- near-interface Si vacancy in Al2O3/Si(001), 4.6 Å into the Si from interface 1, the upper (001) face of Si against Al2O3, at a site bonded to 4 Si: HSE06 hybrid DFT (remark: one site in one model; one charge is only metastable; a nearby site is lower; a lower state of another sort isn't counted; includes a wider rearrangement of the stack; not converged with the cell's size; this method missed its lab check; includes rebonding) vertical trap level ET − EV(Si) for charge +1 → 0 0.45 eV, ionic relaxation energy in charge state 0 after a vertical transition from charge state +1 0.60 eV, mass-weighted atomic displacement on charge capture or emission, ΔQ (+1/0) 11.0 amu^½ Å